- Ca3AsBr3 [Pm-3m]: DFT-PBEsol GH 24.53 GPa, polycrystalline Young's modulus (Hill) 60.54 GPa, c11 90.54 GPa, c12 11.66 GPa, c44 17.67 GPa, Poisson's ratio νH in the Hill approximation 0.234
- nickeline (NiAs) [P63/mmc], (11-20) surface, 9.1 Å film: revPBE+SOC (remark: doubtful: it includes the strain energy of another functional's geometry) specific surface energy 0.7 J/m²
- cubic H2Lu, F replacing H, site fraction 1/16: DFT-r2SCAN lattice parameter along the a axis 5.037 Å, doped-site bond distance d_avg, averaged over the 4 nearest neighbours 2.256 Å, ΔV/V (per-atom volumes) 2.041 %
- AuBiCuSn [P3m1]: PET-OMat-S (machine-learned potential) formation energy from the elements 0.0 eV per atom
- Si2N2O [Cmc21], C substituting for N, 1 in 12: optB88-vdW (remark: doubtful: it includes the strain energy of another functional's geometry) substitution energy 3.9 eV
- ordered W0.5Mo0.5Te2, isolated sheet: WC WF 4.4 eV
- CoOPdSe [R3m]: MACE-MPA-0 (machine-learned potential) (remark: doubtful: it relaxed to a cell whose proportions differ from the given one's by over 8%; without LO-TO splitting) maximum zone-center phonon frequency (no LO-TO splitting) 449 cm⁻¹
- Hf4S5Se2Te [Cm]: PET-MAD-S 1.6 (machine-learned potential) bulk modulus K 44 GPa
- HfZrC2 [P4/nmm], (100) surface, 4.9 Å film: DFT-PBE DOS within ~0.2 eV of EF 0.548 states/eV per atom
- 2H-Te2W, isolated sheet, 2-layer: HSE06@PBE ionization energy 4.8 eV
- Br2ClLa [Pm]: HSE06@PBE calculated band gap Eg 5.7 eV
- BaO6SrTiZr [I-4]: DFT-PBEsol highest phonon frequency at q = 0 for the cell used in the calculation 792.8 cm⁻¹